First-principles data

charge-compensated Ga-doped tetragonal Hf$_{0.5}$Zr$_{0.5}$O$_{2}$ (P42/nmc) with Ga on 6.25% of cation sites and vacancies on 1.56% of O sites, 0% biaxial strain relative to the polar phase's (001) plane, lowest-energy orientation for this phase, one Hf$_{15}$Zr$_{15}$Ga$_{2}$O$_{63}$ SQS cell / HSE06 on r2SCAN+rVV10 geometries (remark: the same calculation in r2SCAN+rVV10 missed its lab check; the tetragonal cell is distorted, and is tetragonal only on average) / energy relative to the polar Pca21 film: 17.4 meV per formula unit
POF$_{3}$* dissociation to PF$_{3}$* + O* at the (110) surface of molybdenum / harmonic transition-state theory on RPBE//rev-vdW-DF2 / log10 of the forward rate constant in s⁻¹ (200 °C): 12.5 / log10 of the forward rate constant in s⁻¹ (300 °C): 12.5 / log10 of the forward rate constant in s⁻¹ (400 °C): 12.5 / log10 of the backward rate constant in s⁻¹ (300 °C, per site at unit coverages): -0.2 / log10 of the reaction probability per collision from the gas (300 °C): 0.0